Calculated properties

We ran harmonic transition-state theory on r2SCAN+rVV10//rev-vdW-DF2 on the reaction Ru(CH2CHCHCH2)(PhEt)* → Ru(cyclo[C(CHCH3)CHCHCHCHCH])(CH2CHCHCH2)* + H* on Ru(0001) precovered with 7.5 CO per nm² (1.59 nm² cell, PhEt: ethylbenzene) (remark: the same calculation in rev-vdW-DF2 missed its lab check on clean surfaces' barriers; an adsorbate's ring lies on the surface, and has nearly left its metal; an adsorbed state may be short-lived; may be too fast, as any rise to the separated fragments isn't counted) and found that its 200 °C forward rate constant, log10(k/s⁻¹) is 6.8, its 300 °C forward rate constant, log10(k/s⁻¹) is 8.0 and its 400 °C forward rate constant, log10(k/s⁻¹) is 8.8.
We ran harmonic transition-state theory on RPBE//rev-vdW-DF2 on the reaction Ir(EtCp)(chd)* → Ir(EtCp)* + chd* on Ir(211) precovered with 7.7 NH per nm² (1.82 nm² cell, chd: 1,3-cyclohexadiene) (remark: an adsorbate's ring lies on the surface, and has nearly left its metal; the barrier may be too high, as the path starts above the reactants' lowest state; may be too fast, as any rise to the separated fragments isn't counted; the reactant is unbound in this method, so this means little) and found that its 200 °C forward rate constant, log10(k/s⁻¹) is 2.6, its 300 °C forward rate constant, log10(k/s⁻¹) is 4.5 and its 400 °C forward rate constant, log10(k/s⁻¹) is 5.7.
When the elementary step NH3* → NH2* + H* on Cl-covered Mo(321) with 7.2 preadsorbed Cl atoms per nm² (1.11 nm² of surface per periodic cell) is calculated with harmonic transition-state theory on optB88-vdW//rev-vdW-DF2 (remark: the same calculation in rev-vdW-DF2 missed its lab check on clean surfaces' barriers), the 200 °C forward rate constant, log10(k/s⁻¹) is 2.8, the 300 °C forward rate constant, log10(k/s⁻¹) is 4.5, the 400 °C forward rate constant, log10(k/s⁻¹) is 5.7 and the log10 of the reverse rate constant in s⁻¹ at 300 °C, per site at unit coverages is -1.3.
We ran harmonic transition-state theory on RPBE//rev-vdW-DF2 on the reaction Rh(cyclo[CH2CH2CHCHCH2CHCHCH])(Cp)* → Rh(Cp)* + cyclo[CH2CH2CHCHCH2CHCHCH]* on Rh(211) (remark: an adsorbate's ring lies on the surface, and has nearly left its metal) and found that its 200 °C forward rate constant, log10(k/s⁻¹) is 11.8, its 300 °C forward rate constant, log10(k/s⁻¹) is 12.1, its 400 °C forward rate constant, log10(k/s⁻¹) is 12.3 and its log10 of the reverse rate constant in s⁻¹ at 300 °C, per site at unit coverages is 3.4.